Calculated properties

[r2SCAN] Nb2Mn3Ni (P63/mmc): computed bandgap = 0.0 eV